{"formula": "InSiTe₃", "sg": "P3̄1m", "xc": "rVV10", "a-axis lattice constant [Å]": 7.220, "c-axis lattice parameter [Å]": 7.153}
{"formula": "AuSn3Te4", "sg": "R3m", "case": "neutral Te-on-Sn antisite (site 1 of 3), 32-atom cell, from the pure elements", "xc": "r2SCAN meta-GGA", "formation energy E_f [eV]": 1.05}
{"formula": "BaSc₂Pt₂", "sg": "I4/mmm", "case": "neutral Sc_Ba defect, 25-atom cell, from the pure elements", "xc": "HSE06 hybrid DFT", "remark": "doubtful: it includes the strain energy of another functional's geometry", "formation energy E_f [eV]": 0.51}
{"formula": "ZnReF₆", "sg": "R3̄", "case": "(112̄0) face, 7.8 Å film", "xc": "r2SCAN meta-GGA", "CBM depth below vacuum [eV]": 4.93}
{"formula": "NiAu5Cu6", "sg": "Cmmm", "case": "neutral Au vacancy (site 1 of 3), 36-atom cell", "xc": "r2SCAN meta-GGA", "average outward displacement of the defect's nearest neighbors [Å]": -0.073, "displacement d_max of the most displaced host atom [Å]": 0.103}
{"formula": "Ba₂Au₂Sn", "sg": "Immm", "case": "(100) face, 7.1 Å film", "xc": "HSE06 hybrid DFT", "calculated E_gap [eV]": 0.00}
{"formula": "Nb5Te4", "sg": "I4/m", "xc": "rMS-RPBEl", "electronic density of states near the Fermi level (within about 0.4 eV) [states/eV per atom]": 0.619}
{"formula": "AgZn₂BO₄", "sg": "I4̄2m", "case": "(100) face, 4.7 Å film", "xc": "DFT-LDA", "remark": "doubtful: it includes the strain energy of another functional's geometry", "surface energy [J m⁻²]": 1.74}
{"formula": "Ti₂TaAl₃", "sg": "Cmmm", "case": "(010) face, 17.8 Å film", "xc": "r2SCAN+SOC", "surface energy [J m⁻²]": 1.71}
{"formula": "SrHgPb", "sg": "P6₃mc", "xc": "HSE06 hybrid DFT", "remark": "doubtful: it includes the strain energy of another functional's geometry", "formation energy per atom [eV/atom]": -0.55}
{"formula": "Ba₂CrO₃F", "sg": "P4/nmm", "case": "(100) face, 7.9 Å film", "xc": "HSE06 hybrid DFT", "surface energy [J m⁻²]": 0.80}
{"formula": "SrPdAg4", "sg": "F-43m", "case": "neutral Ag-on-Pd antisite, 24-atom cell, from the pure elements", "xc": "r2SCAN meta-GGA", "formation energy E_f [eV]": 0.05}
{"formula": "CsSiTe₃", "sg": "Cc", "xc": "DD-r2SCANH", "calculated maximum gap around the Fermi energy [eV]": 2.351, "calculated energy of the lowest unoccupied state relative to the highest occupied state [eV]": 2.351}
{"formula": "Mo₃ScCo₈", "sg": "P1̄", "case": "middle pair", "xc": "r2SCAN meta-GGA", "electronic density of states near the Fermi level (within about 0.4 eV) [states/eV per atom]": 0.982}
{"formula": "WCrB₂", "sg": "I4₁md", "case": "(110) face, 5.3 Å film", "xc": "DFT (PBEsol)", "surface energy [J m⁻²]": 3.18}
{"formula": "Hf₄Ta₃MoGe₄", "sg": "Pm", "xc": "BEEF-vdW", "electronic density of states near the Fermi level (within about 0.4 eV) [states/eV per atom]": 0.407, "energy relative to the composition-weighted average of HfMoGe and HfTaGe in their Pnma forms [meV atom⁻¹]": -21.76}
{"formula": "D022 MoNi₃", "xc": "MACE-MPA-0 (machine-learned potential)", "remark": "without LO-TO splitting", "highest phonon wavenumber at q = 0 (without LO–TO splitting) [1/cm]": 237}
{"formula": "BaLaSi₂", "sg": "Cmcm", "case": "(100) face, 4.6 Å film", "xc": "r2SCAN+rVV10", "calculated E_gap [eV]": 0.00}
{"formula": "Hf₃In₅", "sg": "Cmmm", "xc": "OFR2", "electronic density of states near the Fermi level (within about 0.4 eV) [states/eV per atom]": 0.524}
{"formula": "lanthanum sesquisulfide", "sg": "C2/m", "case": "Bi_S defect (site 2 of 2), 5.56% Bi", "xc": "HSE06 hybrid DFT", "a-axis lattice constant [Å]": 7.378, "unit-cell parameter b [Å]": 12.77, "c-axis lattice parameter [Å]": 7.158, "average bond length at the dopant site (4 nearest neighbors) [Å]": 3.368, "volumetric strain based on volume per atom [%]": 0.920}
{"formula": "Li₂SrAsH", "sg": "Cmcm", "case": "neutral Liᵢ defect, 40-atom cell, from the pure elements", "xc": "r2SCAN+rVV10", "remark": "doubtful: it includes the strain energy of another functional's geometry", "formation energy E_f [eV]": 1.92}
{"formula": "V₅Ga₃", "sg": "I4̄m2", "case": "(100) face, 5.5 Å film", "xc": "r2SCAN meta-GGA", "electron work function [eV]": 4.54}
{"formula": "Sr2AlGeAs", "sg": "P21/m", "case": "(100) surface, 14.6 Å film", "xc": "r2SCAN meta-GGA", "surface energy [J m⁻²]": 0.38}
{"formula": "In₆AsSb₅", "sg": "Amm2", "xc": "DFT (PBEsol)", "remark": "without LO-TO splitting", "highest phonon wavenumber at q = 0 (without LO–TO splitting) [1/cm]": 157}
{"formula": "In₂TeSe", "sg": "Cm", "xc": "HISS", "calculated minimum direct band gap [eV]": 1.899, "hole effective mass (harmonic mean over directions) [mₑ]": 0.263}
{"formula": "VFeGa", "sg": "I4mm", "case": "(110) face, 18.1 Å film", "xc": "DFT (PBEsol)", "electronic density of states near the Fermi level (within about 0.2 eV) [states/eV per atom]": 0.784}
{"formula": "TaNbW₂", "sg": "P4/mmm", "case": "(110) face, 11.3 Å film", "xc": "vdW-DF3-opt1", "electron work function [eV]": 4.83}
{"formula": "TaMoFe₄", "case": "(101̄0) surface slab, about 8 Å thick, with Ru for the outermost Fe", "xc": "DFT (PBEsol)", "magnetic moment [Bohr magnetons per atom]": 0.57}
{"formula": "CaLa₄Zn₅", "sg": "P4/mmm", "xc": "HSE06 hybrid DFT", "electronic density of states near the Fermi level (within about 0.2 eV) [states/eV per atom]": 0.729}
{"formula": "CoAgCu₃", "sg": "I4mm", "xc": "PBEsol+DMFT", "largest long-lived d-shell local moment in the paramagnetic state [μ_B]": 1.401, "largest instantaneous d-shell magnetic moment [μ_B]": 1.757}
{"formula": "InBiTe₂", "sg": "R3m", "case": "Tl_In defect, 1 in 7", "xc": "MACE-MPA-0 (machine-learned potential)", "energy of substitution [eV]": -0.30}
{"formula": "Ru2CoPtAl4", "sg": "Cmmm", "case": "neutral Pt-on-Ru antisite, 32-atom cell, from the pure elements", "xc": "PET-OMat-S (machine-learned potential)", "formation energy E_f [eV]": -1.01}